| Formula | Symmetry | System | Theory | Remark | Result |
|---|---|---|---|---|---|
| Si(111):H (1 H per top Si) | - | etch step (*Si)GeH2(OH) + HF(g) + H2O(g) → *SiH + GeH2F(OH)(g) + H2O(g) (HF breaking the last Ge-Si back bond, with H2O as the proton's relay), 1.15 nm² cell | HSE06-D3(BJ)//r2SCAN+rVV10 with a ωB97M-V cluster correction | r2SCAN+rVV10 missed its lab check on barriers; a higher saddle may lie on the way; a lower path may exist; the reference surface relaxed to a lower form; the saddle covers only part of the step | E_act (adsorbed reactants → TS) 1.91 eV; TS energy relative to isolated reactants 1.01 eV; E(TS) − E(adsorbed products) 1.75 eV |
| cubic Y2O3 | Ia-3 | Ge on Y's site next to Ge on Y's site, in its lowest form at each charge | DD-r2SCAN | not checked against measurements | relaxation volume for q = -2, EF at the VBM 8.6 Å³; defect relaxation volume in charge state -2 at EF = E_CBM -0.7 Å³; minimum dE_f/dε over defect orientations for biaxial tensile strain in the (001) plane, q = -2, EF at the VBM -88 meV/%; (dE_f/dε_∥)_max over orientations, (001) biaxial strain, tension positive, q = -2, EF = E_VBM -81 meV/%; dE_f/dε for uniaxial stress ∥ [110] (ε > 0 in tension, q = -2, EF = E_VBM, min. over orientations) -94 meV/%; strain coefficient of the formation energy (tension positive) for uniaxial loading along [110] with free lateral relaxation, most positive over orientations, charge -2, Fermi level at EV 26 meV/% |
| SiC | P6₃mc, #186 | O_Si at the (0001) double Shockley stacking fault (2SSF) of type (6,2), 4H polytype, Zhdanov numbers counted towards the Si face, charge 0, relative to its hexagonal site in the bulk | PBEsol on rescaled r2SCAN geometries (VASP) | not checked against measurements | relative defect energy ΔE at a cubic (k) site 0.9 Å from the fault mid-plane towards the anion-polar face -0.001 eV; E_seg (cubic stacking, 1.6 Å from the fault midplane toward the cation face) -0.002 eV |
| (101) surface of α-cristobalite SiO₂ with 4.9 Q³ silanols/nm² | - | band of the skeletal bend at N bonded to two C and Hf (mixed with the Hf-N stretch of N bonded to two C and Hf; bend of OH bonded to Hf and Zr; one mode per cell) at the reacting site after the step Zr-O-H* + Hf(NMe2)4 → Zr-O-Hf(NMe2)3* + HNMe2 (earlier: ZrCl4 binds at O-H and loses Cl as HCl, then H2O replaces the grafted group's Cl with OH, releasing HCl (three times)), 1.6 nm² cell | rev-vdW-DF2 | such values missed their lab check in r2SCAN+rVV10; the product may have lower forms | harmonic wavenumber 472 cm-1 |
| amorphous In-Ga oxide (In:Ga = 1:1) | - | O atom (bonded to 2 In and 1 Ga; 3.03 Å from the defect) at an O vacancy holding one H (charge +1; as H on metal; the missing O was bonded to 2 In and 2 Ga; nearest metals Ga at 2.1 Å, In at 2.2 Å, Ga at 2.4 Å, In at 2.9 Å and In at 3.4 Å) | r2SCAN | not checked against measurements; a learned potential made the glass; the structure isn't a minimum in HSE06; without the cell's charged background, about 0.2 eV higher per unit of positive charge; with the core hole its sign may differ | ΔEB(O 1s, initial state) with respect to the pristine-film O average -0.01 eV; change in the atom's initial-state O 1s binding energy on introducing the defect 0.06 eV |
| amorphous In-Ga-Zn-O (In:Ga:Zn = 2:1:3) | - | O atom (bonded to 2 Ga and 1 Zn; to 1 Ga and 2 Zn without the defect; 3.64 Å from the defect) at an O vacancy holding one H (charge +1; as H on metal; the missing O was bonded to 1 In, 1 Ga and 1 Zn; nearest metals Zn at 1.9 Å, In at 2.2 Å, In at 3.0 Å, Zn at 3.1 Å and Zn at 3.1 Å) | HSE06 on r2SCAN geometries | such values missed their lab check; a learned potential made the glass; includes a lasting rearrangement of the glass | ¹⁷O QCC (C_Q) 5.75 MHz |
| amorphous In-Ga-Zn-O (In:Ga:Zn = 1:4:1) | - | O atom (bonded to 1 In and 2 Ga; 2.99 Å from the defect) at interstitial H (charge -1; as a hydroxyl; nearest metals Ga at 2.5 Å, Ga at 2.5 Å, Ga at 2.7 Å, Ga at 2.9 Å and Zn at 2.9 Å) | LAK on r2SCAN geometries | such values missed their lab check; a learned potential made the glass; metals trap two of the electrons, and in HSE06 such forms are almost never as stable as charge +1; includes a lasting rearrangement of the glass | ¹⁷O QCC (C_Q) 3.94 MHz |
| PSG with a 1:8 P:Si atomic ratio (modeled as Si₃₂P₄O₇₄) | - | reaction P-O + CH3OH → P-OCH3 + H-O of one molecule with one P-O bond, at one 1.56 Å bond picked as typical, with the attacked P bonded to 4 O, and the leaving O to 1 P and 1 Si at an angle of 124° to the bond, in the product | r2SCAN+rVV10 | the glass is a bond-switching model; the search may have missed a lower form | net charge on the attacked P by Bader partitioning 3.77 e; q_Bader(leaving O) -1.54 e; AIM charge on the oxygen atom from the reactant molecule -1.36 e; Bader charge q(H) of the transferred atom 0.70 e |
| Ge dangling bond (backed by three O) with Al in place of the Ge near the interface of GeO2 on Ge(001) | - | 3.6 Å into the amorphous GeO2 from interface 2 | HISS | one site in one model; shallow levels aren't counted; includes a wider rearrangement of the stack | stable defect charge state q from VBM to CBM of Ge 0.00 e |
| BN | F4̄3m, #216 | (111) cleavage, cut between atomic planes 1.56 Å apart, with B outermost on one side and N on the other | r2SCAN+rVV10 on r2SCAN geometries | not checked against measurements; the slab has begun to turn into another phase; may depend on the slab's thickness | rigid W_sep (both faces together, unrelaxed) 13.77 J/m^2 |
| bare Ag(111) | - | ordered monolayer of the carboxylic acid C11H5F17O2 (R-COOH → RCOO* + ½ H2, R = 1H,1H,2H,2H-perfluorodecyl) | rev-vdW-DF2 | this kind of calculation missed its lab check | surface coverage that minimizes the energy per molecule (out of 2.32, 2.78 and 3.47) 3.47 molecules/nm² |
| hydrolytic ring opening of the silicon nitride model cluster Si(NH₂)₂NH(SiH₂NH)₃ at the Si–N bond of Si(NH₂)₂-NH with H₃PO₄ assistance in aqueous solution | - | 3 further explicit waters, etchant at 1 mol/L, associative path | ωB97M-V/C-PCM//B3LYP-D4 | this method missed its lab check | free energy of the pre-reaction complex with respect to the isolated reactants at 25 °C 4.9 kJ/mol; activation free energy from the separated reactants to the first transition state (Si–O bond formation) at 25 °C 41.2 kJ/mol; ΔG(INT1, adduct) at 25 °C relative to separated reactants -21.0 kJ/mol; ΔG(TS2, 2 H transfers) vs. separated reactants at 25 °C -5.0 kJ/mol; Gibbs free energy change from the separated reactants to the second intermediate, an adduct, at 25 °C -38.0 kJ/mol; relative Gibbs energy of the third transition state (Si-O bond formation, 25 °C, separated reactants = 0) 5.6 kJ/mol |
| gas-phase reaction MoO2Br2 + Si(OH)3(Si(OH)3) → MoO2(Si(OH)3)Br + SiBr(OH)3 | - | second reactant: a molecular model of an oxygen vacancy, which is an Si-Si bond; surface modeled: silica | PBE0-D3(BJ)//ωB97X-D3(BJ) | not checked against measurements; a species has a lower, rearranged form | enthalpy change from reactants to products at 298 K 11.8 kJ/mol |
| polar Pca2₁ phase of HfO₂ with 6.25 cat.% Y and compensating vacancies on 1.56% of O sites | - | (111) film at -2% biaxial strain, one quasi-random Hf30Y2O63 cell, uniform polarization reversal with oxygen crossing the cation planes, through Pbcm | PBEsol | not checked against measurements | polarisation switching barrier 152.4 meV per formula unit; energy of the switched state referenced to the as-built state, dopants staying on the same sites 8.7 meV per formula unit; c-axis spontaneous polarization, half the polarization change on switching 66.2 μC/cm² |
| gas-phase dissociation Pd(NH2)(acac)⁺ → Pd(NH2)⁺ + acac | - | acac: acetylacetonato | ωB97M-V//ωB97X-D3(BJ) | not checked against measurements | energy of dissociation at 0 K 2.97 eV |
| amorphous GaZnO_x (Ga/Zn = 1/2) | - | Ga atom (neighbours O at 1.80, 1.83, 1.84 and 1.88 Å; nearest metal Ga at 3.05 Å), defect-free, quenched sample 3 | HSE06 ΔSCF on r2SCAN geometries | not checked against measurements; a learned potential made the glass | core-electron binding energy shift ΔCEBE of Ga 2p from the Ga mean in the defect-free film 0.33 eV |